{"compound": "bare W(110) versus amorphous Si3N4 with 4.3 NH2 and 4.3 NH per nm²", "system": "initial uptake of (diisopropylamino)silane with no inhibitor, precursor at 10 Pa", "method": "transition-state theory on r2SCAN+rVV10 (no better than guessing on published processes)", "remark": "this method missed its lab check on sticking probabilities; first steps on ideal surfaces, not a film's selectivity; one patch of a glass that a learned potential made; the slab has a lower form; this approach missed its lab check on selectivity; uptake on Si3N4 may be too low; uptake on W(110) may be too high", "lg of the substrate-to-substrate uptake rate ratio, W(110) divided by Si3N4, T = 150 °C": 12.6, "lg of the substrate-to-substrate uptake rate ratio, W(110) divided by Si3N4, T = 250 °C": 11.4, "lg of the substrate-to-substrate uptake rate ratio, W(110) divided by Si3N4, T = 350 °C": 10.6}